Simulation summary

Formula & Symmetry & System & Theory & Real part of the film's complex refractive index at 210 nm & k (film, λ = 210 nm) \\
\hline
Lu5Re2O12 & C2/m & gap: HSE06, wavelength: 210, period: 109, width: 33, height: 163 & r²SCAN with the gap of HSE06, with independent particles & 2.10 & 0.53 \\